{"formula": "amorphous multicomponent oxide with In, Ga and Zn cations in a mole ratio of 1:1:4", "case": "O atom (bonded to 1 In, 1 Ga and 2 Zn; 3.47 Å from the defect) at an O vacancy (charge +2; the missing O was bonded to 1 Ga and 2 Zn; nearest metals Zn at 2.1 Å, Zn at 2.3 Å, Ga at 2.9 Å, Zn at 3.1 Å and Zn at 3.2 Å)", "xc": "LAK on r2SCAN geometries", "remark": "such values missed their lab check; a learned potential made the glass", "¹⁷O C_Q [MHz]": -1.59}
{"formula": "CH₃CH(CH₃)OH(a) → CH₃CH(CH₃)O(a) + H(a) on Rh(111) precovered with 1.3 hexafluoroacetylacetonato ligands/nm²", "case": "1.57 nm² cell, hfac: hexafluoroacetylacetonate", "xc": "r2SCAN+rVV10//rev-vdW-DF2", "remark": "the same calculation in rev-vdW-DF2 missed its lab check on clean surfaces' barriers; the barrier may be too high, as the path starts above the reactants' lowest state; the slab's lower magnetic state isn't used; the clean surface's cell may differ in width", "TS energy shift, covered minus clean surface, gas-referenced [eV]": -0.15}
{"formula": "Al(CH₃CH(CH₂)CH₃)2Br* on D0₂₃-ZrAl₃(110) (Al-terminated)", "xc": "rev-vdW-DF2", "remark": "some starts fell apart, so it may be short-lived", "adsorption-induced change in zero-point energy [eV]": -0.01, "q_Bader(ads) [e]": -1.02, "ΔΦ upon adsorption (1 adsorbate per 2.45 nm²) [eV]": -0.06, "wavenumber of the stiffest harmonic adsorbate mode [cm-1]": 3000}
{"formula": "Ge(100)-2×1 with both atoms of every dimer capped by a single H", "case": "reaction Ge-H* + SiCl4 → Ge-Cl* + SiHCl3 (ligand's swap with surface hydrogen), surface supercell of 1.28 nm²", "xc": "r2SCAN+rVV10", "ZPE(TS) − ZPE(adsorbed state) [eV]": 0.00, "zero-point energy correction to the transition-state energy relative to the separated reactants [eV]": 0.02, "change in the pre-reaction adsorption energy on including ZPE [eV]": 0.02, "difference in zero-point energy between the separated products and the separated reactants (products minus reactants) [eV]": 0.02}